DFT-r2SCAN predicts that orthorhombic MnFeNi<sub>2</sub>B<sub>4</sub> (space group Imm2) has an incompressibility of 260 GPa.
r²SCAN+rVV10 gives monoclinic MgBe<sub>4</sub>S<sub>5</sub> (space group P2<sub>1</sub>) an incompressibility of 89 GPa.
DFT-r2SCAN predicts that Ruddlesden–Popper Sr<sub>3</sub>V<sub>2</sub>O<sub>7</sub> (space group I4/mmm) has an incompressibility of 159 GPa.
DFT-PBEsol predicts that monoclinic Ho<sub>3</sub>NbO<sub>7</sub> (space group P2<sub>1</sub>/c) has an incompressibility of 128 GPa.
DFT-r2SCAN predicts that Sc2TiO5 (space group Cmcm) has an incompressibility of 176 GPa.
DFT-r2SCAN gives rhombohedral Li<sub>6</sub>VSe<sub>4</sub>Br<sub>3</sub> (space group R3) an incompressibility of 24 GPa.
DFT-r2SCAN predicts that Se5S (space group C2) has an incompressibility of 13 GPa.
DFT-r2SCAN predicts that orthorhombic BaPb<sub>2</sub> (space group Pnma) has an incompressibility of 21 GPa.
DFT-r2SCAN predicts that rhombohedral NiGeO<sub>3</sub> (space group R-3) has an incompressibility of 218 GPa.
r²SCAN+rVV10 predicts that trigonal Bi<sub>6</sub>Sn<sub>4</sub>Te<sub>5</sub> (space group P-3m1) has an incompressibility of 36 GPa.
DFT-r2SCAN predicts that tetragonal TaSiP (space group P4/nmm) has an incompressibility of 185 GPa.
r²SCAN+rVV10 gives hexagonal KHgSb (space group P6<sub>3</sub>/mmc) an incompressibility of 26 GPa.